Simulation summary

Compound  System  Theory  Remark  Isotropic ¹⁷O hyperfine constant A_iso [MHz]  Uniaxial hyperfine constant b of the oxygen-17 nucleus (A∥ = a + 2b) [MHz]
baddeleyite-type hafnium dioxide  S replacing O paired with W replacing Hf, charge 0, spin 1, on the O site with 3 Hf at a mean 2.08 Å, about C1 symmetry, nucleus: O with 1 W at 2.10 Å and 3 Hf at 2.13 to 2.25 Å, 2.1 Å from the atom with the most spin  r2SCAN on HSE06 geometries  in a test radical the isotropic part was over 25% off the all-electron value  -5.03  -2.60